{"formula": "Hf0.9Mg0.1O1.38N0.35 in contact with SiGe", "xc": "dielectric-dependent PBE0", "remark": "a learned potential made the glass; this method failed its lab check", "theoretical Eg of the dielectric [eV]": 4.758}
{"formula": "Ti0.7Mg0.3O1.7 in contact with 4H-SiC", "xc": "dielectric-dependent PBE0", "remark": "a learned potential made the glass", "theoretical Eg of the dielectric [eV]": 4.989}
{"formula": "Al0.9Sn0.1O0.94N0.4 in contact with GaN", "xc": "dielectric-dependent PBE0", "remark": "a learned potential made the glass", "theoretical Eg of the dielectric [eV]": 4.395}
{"formula": "Si0.7Ta0.3O1.31N0.56 in contact with GaN", "xc": "dielectric-dependent PBE0", "remark": "a learned potential made the glass", "theoretical Eg of the dielectric [eV]": 5.560}
{"formula": "Hf0.6B0.4O1.8 in contact with 4H-SiC", "xc": "dielectric-dependent PBE0", "remark": "a learned potential made the glass", "theoretical Eg of the dielectric [eV]": 7.011}
{"formula": "Si2Y2O7 in contact with GaN", "xc": "dielectric-dependent PBE0", "remark": "a learned potential made the glass", "theoretical Eg of the dielectric [eV]": 7.295}
{"formula": "Y2O3 in contact with WS2 monolayer", "xc": "dielectric-dependent PBE0", "remark": "a learned potential made the glass; this method failed its lab check", "theoretical Eg of the dielectric [eV]": 5.464}
{"formula": "Sc0.5Ti0.5O1.27N0.32 in contact with WS2 monolayer", "xc": "dielectric-dependent PBE0", "remark": "a learned potential made the glass; this method failed its lab check", "theoretical Eg of the dielectric [eV]": 4.006}
{"formula": "SiO1.45N0.36 in contact with Ge", "xc": "dielectric-dependent PBE0", "remark": "a learned potential made the glass; this method failed its lab check", "theoretical Eg of the dielectric [eV]": 7.396}
{"formula": "amorphous LaNbO4 on GaN", "xc": "dielectric-dependent PBE0", "remark": "a learned potential made the glass", "theoretical Eg of the dielectric [eV]": 5.360}
{"formula": "Hf0.7Ti0.3O2 in contact with Si3Ge", "xc": "dielectric-dependent PBE0", "remark": "a learned potential made the glass; this method failed its lab check", "theoretical Eg of the dielectric [eV]": 5.291}
{"formula": "Nb0.8P0.2O2.5 in contact with 4H-SiC", "xc": "dielectric-dependent PBE0", "remark": "a learned potential made the glass", "theoretical Eg of the dielectric [eV]": 5.369}
{"formula": "Ge0.7Ti0.3O2 in contact with 4H-SiC", "xc": "dielectric-dependent PBE0", "remark": "a learned potential made the glass", "theoretical Eg of the dielectric [eV]": 6.812}
{"formula": "amorphous Ti0.7Si0.3O2 on 4H-SiC", "xc": "dielectric-dependent PBE0", "remark": "a learned potential made the glass", "theoretical Eg of the dielectric [eV]": 5.903}
{"formula": "amorphous Si0.7Al0.3O0.74N0.74 on monolayer MoS2", "xc": "dielectric-dependent PBE0", "remark": "a learned potential made the glass; this method failed its lab check", "theoretical Eg of the dielectric [eV]": 5.961}
{"formula": "amorphous Y2O3 on GaP", "xc": "dielectric-dependent PBE0", "remark": "a learned potential made the glass; this method failed its lab check", "theoretical Eg of the dielectric [eV]": 5.464}